Computed values

[LDA] InNiSb (space group F-43m): volume = 19 Å³/atom